Calculations on K4CrO5 in I4 with r2SCAN yield an electron effective mass in the ab plane of 42 m_e.

Calculations on La₄RhSn in C2/c with r2SCAN yield an avg. Bader vol. (La) of 28.3 Å³, an avg. Bader vol. (Rh) of 34.7 Å³ and an avg. Bader vol. (Sn) of 43.0 Å³.

When NiMn2O4 (phase not stated) is measured, the saturation moment per atom is 0.05 μB (4.2 K, cation distribution parameter y = 0.74). Calculations on NiMn2O4 in P1 with r²SCAN+U yield a magnetic moment per atom of 0.86 μ_B/atom.

Calculations on CaLa₂Au in P4mm with r2SCAN yield a ρλ figure of merit along the worst transport axis of 34.7 ×10⁻¹⁶ Ω m².